DFT results

crystal; symmetry; system; theory; result
Zr2TiC2; C2/m, #12; neutral missing Ti atom (VTi), 30-atom cell; PBEsol; electronic DOS in a window of about ±0.4 eV centered on the Fermi energy 0.591 states/eV per atom
Mn2Au3Al; P4mm, #99; -; r2SCAN; "cell length a 3.435 Å; lattice parameter c 8.399 Å"
KLaTi2O6; C2/m, #12; S replacing O (SO) (4-fold site), 1 in 18; HSE06; "computed width of the largest electronic gap close to EF 4.495 eV; computed E_LUMO − E_HOMO 4.495 eV"
LiBaSr3Bi3O12; R-3m, #166; -; mBJ; direction-averaged hole mass mh (harmonic mean) 1.314 mₑ